DFT results

electron-induced dipolar dissociation of gaseous ZrClBr into Br⁻ and ZrCl⁺ by ωB97M-V//ωB97X-D3(BJ) (remark: not checked against measurements) -> thermochemical threshold Eth(0 K) 7.91 eV
the gas-phase dissociative electron attachment e⁻ + WF5(OiPr) → WF5⁻ + OiPr by r2SCAN-D4//ωB97X-D3(BJ) (remark: not checked against measurements) -> thermochemical threshold Eth(0 K) 2.09 eV
the gas-phase dissociative ionization e⁻ + Rh(thd) → Rh⁺ + thd + 2 e⁻, thd: 2,2,6,6-tetramethyl-3,5-heptanedionato by ωB97M-V//ωB97X-D3(BJ) (remark: not checked against measurements; a ground state's spin is unsure; spin-contaminated; an atom's spin-orbit lowering may be too small) -> thermochemical threshold Eth(0 K) 10.64 eV
the gas-phase dissociative ionization e⁻ + Hdmamp → (CH3)2NCH2C(CH3)2 + OH⁺ + 2 e⁻, parent molecule: 1-dimethylamino-2-methyl-2-propanol by ωB97M-V//ωB97X-D3(BJ) -> thermochemical threshold Eth(0 K) 17.01 eV
the gas-phase dissociative electron attachment e⁻ + SbHCl2 → SbCl2⁻ + H by CCSD(T)//ωB97X-D3(BJ) (remark: not checked against measurements; a ground state's spin is unsure) -> thermochemical threshold Eth(0 K) 0.72 eV
Cl-atom loss on electron ionization of gaseous RuCl(OH) (products: Ru(OH)⁺ + Cl + 2 e⁻) by r2SCAN-D4//ωB97X-D3(BJ) (remark: not checked against measurements) -> thermochemical threshold Eth(0 K) 12.00 eV
gas-phase dissociative ionization e⁻ + Mo(EtCp)2 → Mo(EtCp)⁺ (rearranged) + EtCp + 2 e⁻ by B2GP-PLYP-D3(BJ)//ωB97X-D3(BJ) (remark: not checked against measurements) -> thermochemical threshold Eth(0 K) 11.18 eV
SF + F⁻ channel of DEA to gaseous SF2 by PBE0-D3(BJ)//ωB97X-D3(BJ) (remark: not checked against measurements) -> thermochemical threshold Eth(0 K) 0.52 eV
the gas-phase dissociative electron attachment e⁻ + SiCl3(NH2) → SiCl3 + NH2⁻ by PBE0-D3(BJ)//ωB97X-D3(BJ) (remark: not checked against measurements) -> thermochemical threshold Eth(0 K) 3.94 eV
O⁺ fragment ion production via e⁻ + IrO(OH) → Ir(OH) + O⁺ + 2e⁻ in the gas phase by PBE0-D3(BJ)//ωB97X-D3(BJ) (remark: not checked against measurements; includes a large, rough spin-orbit shift) -> thermochemical threshold Eth(0 K) 19.49 eV
gas-phase dissociative ionization e⁻ + iPr-fmd → (CH3)2CHNCHN + iPr⁺ + 2 e⁻, parent molecule: the neutral radical of the N,N'-diisopropylformamidinato ligand by r2SCAN-D4//ωB97X-D3(BJ) (remark: not checked against measurements) -> thermochemical threshold Eth(0 K) 10.39 eV
the gas-phase dissociative electron attachment e⁻ + ReO3Cl → ReO2Cl + O⁻ by r2SCAN-D4//ωB97X-D3(BJ) (remark: not checked against measurements) -> thermochemical threshold Eth(0 K) 4.91 eV